Calculated properties

| Compound | Symmetry | Case | Method | Conduction band minimum below the vacuum level [eV] |
|---|---|---|---|---|
| Lu2TlF7 | Cmmm | (100) surface, 13.7 Å film | hybrid DFT (HSE06) | 2.1 |
| Cd2SeTe | P4/nmm | (100) surface, 8.3 Å film | DFT (r2SCAN) | 3.7 |
| LuAlO3 | Pnma | (001) surface, 5.1 Å film | r2SCAN-L | 2.1 |
| InGaPAs | Pmm2 | (010) surface, 10.2 Å film | DFT-PBEsol | 4.2 |